Calculated properties

Task: estimate the RPBE on r2SCAN+rVV10 geometries result for a wurtzite Al<sub>0.67</sub>Sc<sub>0.33</sub>N(0001) thin-film capacitor with its top and bottom Pt(111) electrodes shorted together (8 cation planes thick, ordered alloy with zigzag chains of the rarer cation, fcc Pt strained to fit the film, abrupt single-domain model, with 1/3 N removed for each outermost cation at its top interface, polarized toward the top interface) (remark: not checked against measurements; a band edge may be pinned at the Fermi level).
Answer: shift of the top interface's electron barrier from the stoichiometric interface's -1.79 eV

Q: What does LDA on r2SCAN+rVV10 geometries give for a shorted capacitor of polar (Pca21) Hf0.5Zr0.5O2 (001) between W(110) electrodes (8 cation planes thick, ordered alloy, bcc W strained to fit the film, abrupt single-domain model, polarization counted from cubic fluorite, with 1/6 O added for each outermost cation at its top interface, polarized away from the top interface) (remark: not checked against measurements)?
A: The shift of the top interface's electron barrier from the stoichiometric interface's is -0.02 eV.

Task: estimate the PBEsol on r2SCAN+rVV10 geometries result for a shorted capacitor of polar (Pca21) Hf0.5Zr0.5O2 (111) between Ru(0001) electrodes (6 cation planes thick, ordered alloy, hcp Ru strained to fit the film, abrupt single-domain model, polarization counted from cubic fluorite, with La in place of all the outermost cations and 1/2 O removed for each outermost cation at its top interface, polarized toward the top interface) (remark: not checked against measurements).
Answer: shift of the top interface's electron barrier from the stoichiometric interface's 0.19 eV

Task: estimate the PBEsol on r2SCAN+rVV10 geometries result for a shorted capacitor of polar (Pca21) Hf0.5Zr0.5O2 (001) between Mo(110) electrodes (8 cation planes thick, ordered alloy, bcc Mo strained to fit the film, abrupt single-domain model, polarization counted from cubic fluorite, with Nb in place of all the outermost cations and 1/2 O added for each outermost cation at its top interface, polarized toward the top interface) (remark: not checked against measurements).
Answer: shift of the top interface's electron barrier from the stoichiometric interface's 0.22 eV

Q: What does PBEsol on r2SCAN+rVV10 geometries give for a ferroelectric Pca2_1 Hf<sub>0.5</sub>Zr<sub>0.5</sub>O<sub>2</sub>(001) film sandwiched between Ti-terminated TiN(111) electrodes under short-circuit conditions (8 cation planes thick, ordered alloy, rock-salt TiN strained to fit the film, abrupt single-domain model, polarization counted from cubic fluorite, with 1/6 O removed for each outermost cation at its top interface, polarized toward the top interface) (remark: not checked against measurements; a band edge is near the Fermi level in r2SCAN+rVV10, so carriers may spill into the film; the reference film became distorted at an interface)?
A: The shift of the top interface's electron barrier from the stoichiometric interface's is -0.17 eV.